Computed values

| Formula | Space group | System | Functional | ¹⁴N isotropic hyperfine coupling constant [MHz] | ¹⁴N anisotropic hyperfine constant b (A∥ = a + 2b) [MHz] | CQ(¹⁴N) [MHz] | Atomic spin population (Voronoi partitioning) [electrons] |
|---|---|---|---|---|---|---|---|
| β-silicon nitride | P63/m, hexagonal | Ga_Si defect, charge 0, spin 1/2, about Cs symmetry, nucleus: N with 2 Si at 1.77 Å and 1 Ga at 1.95 Å, with the most spin | PBEsol on HSE06 geometries | 13.5 | 22.9 | 1.63 | 0.466 |